With r2SCAN+rVV10, we obtain for a surface O atom (bonded to 2 Hf, and to Mo of the adsorbate; 0.2 Å above the adsorbate-free surface's top heavy atom) beside reacted MoF6 (split into F5Mo (on Hf and O) and F (on Hf)) on clean m-HfO2(-111) (coverage 0.76 × 10¹⁴ cm⁻²) (remark: other products may be lower) a shortest bond length O-Hf of 2.34 Å, a longest bond length O-Hf of 2.36 Å and a bond length O-Mo (to the adsorbate) of 1.80 Å.